When triclinic Mg1 S1 Se1 Zn1 [P1, no. 1] (+2.4% biaxial strain in the (001) plane) is calculated with DFT (r2SCAN), the lattice parameter along the a axis is 3.940 Å, the lattice parameter b is 6.382 Å, the lattice parameter c is 7.463 Å, the theoretical density is 3.650 g cm⁻³, the ⟨dNN⟩ is 2.421 Å and the smallest first-neighbour distance of sulfur is 2.322 Å. When tetragonal Cd1 Mg2 Se4 Zn1 [P-4m2, no. 115] (+2% biaxial strain in the (110) plane) is calculated with DFT (r2SCAN), the lattice parameter along the a axis is 4.167 Å, the lattice parameter c is 12.12 Å, the theoretical density is 4.284 g cm⁻³, the ⟨dNN⟩ is 2.556 Å, the smallest first-neighbour distance of cadmium is 2.654 Å and the longest Cd bond length in the first coordination shell is 2.654 Å.